1. clean W(110) compared with amorphous SiO₂ with an OH density of 4.1 nm⁻², initial uptake of RuO4 with no inhibitor, precursor at 10 Pa: transition-state theory on rev-vdW-DF2//r2SCAN+rVV10 (no better than guessing on published processes) (remark: this method missed its lab check on sticking probabilities; first steps on ideal surfaces, not a film's selectivity; one patch of a glass that a learned potential made; the limits are for a further step that takes 1 s or no time; the slab has a lower form; this approach missed its lab check on selectivity; uptake on W(110) may be too high) lower limit of log10 of the uptake rate on W(110) over that on SiO2 (150 °C) 12.2, lower limit of log10 of the uptake rate on W(110) over that on SiO2 (250 °C) 10.7, lower limit of log10 of the uptake rate on W(110) over that on SiO2 (350 °C) 9.6, upper limit of log10 of the uptake rate on W(110) over that on SiO2 (150 °C) 24.7, upper limit of log10 of the uptake rate on W(110) over that on SiO2 (250 °C) 23.1, upper limit of log10 of the uptake rate on W(110) over that on SiO2 (350 °C) 21.9